Computed values

compound  symmetry  case  method  remark  ⁷³Ge principal hyperfine coupling constant of smallest magnitude [MHz]  ⁷³Ge hyperfine principal value A_2 (ordered by magnitude) [MHz]  principal ⁷³Ge HFCC of greatest magnitude [MHz]
diamond-cubic Ge  Fd-3m  Bi on Ge's site next to a vacancy of Ge, at the measured lattice, charge 0, spin 1/2, about Cs symmetry, nucleus: Ge with 3 Ge at 2.44 to 2.45 Å and 1 Bi at 2.76 Å, 4.58 Å from the atom with the most spin, mean of 2 alike  HSE06 hybrid DFT  probably depends on the cell's size; sensitive to the k-mesh; the isotropic part lacks core polarization  -4.79  -4.95  -11.5